crystal & symmetry & case & functional & remark & result \\
\hline
CuCo2Ni & P3m1 & on the lattice of IrCo2Ni & DFT-PBEsol & - & mean Fermi velocity 3.363 10⁵ m/s; largest spin moment on one atom 1.804 μB \\
L12 AgAu3 & Pm-3m & - & DFT-PBEsol & - & mean Fermi velocity 10.04 10⁵ m/s; shear modulus (Hill average) 30.45 GPa; Young's modulus (Hill average) 85.93 GPa; elastic constant C11 184.8 GPa; elastic constant C12 149.4 GPa; elastic constant C44 43.77 GPa \\
Li2Pb & Fm-3m & - & DFT-PBE & - & mean Fermi velocity 6.436 10⁵ m/s \\
ordered Hf$_{0.5}$Zr$_{0.5}$N & No. 187 & - & PBEsol+SOC & doubtful & mean Fermi velocity 4.701 10⁵ m/s \\
Sn$_{2}$PbSi & No. 25 & (001) in-plane biaxial strain of -1.5% & LDA (VWN) & - & mean Fermi velocity 5.953 10⁵ m/s \\
HfWN$_{2}$ & No. 164 & - & WC & doubtful & mean Fermi velocity 3.986 10⁵ m/s \\
CoCuAl & No. 107 & - & DFT-PBE & - & mean Fermi velocity 4.040 10⁵ m/s \\
CuAsTe$_{2}$ & No. 166 & - & DFT-r2SCAN & doubtful & mean Fermi velocity 8.176 10⁵ m/s \\
Mg2CdPb & F-43m & - & LAK & doubtful & mean Fermi velocity 9.091 10⁵ m/s \\
SnBi & Fm-3m & - & optB86b-vdW & doubtful & mean Fermi velocity 12.85 10⁵ m/s \\
delafossite PdCoO$_{2}$ & - & - & DFT-PBE & - & mean Fermi velocity 4.515 10⁵ m/s \\
LiIn$_{2}$ & No. 164 & - & PBEsol+D3(BJ) & - & mean Fermi velocity 9.649 10⁵ m/s \\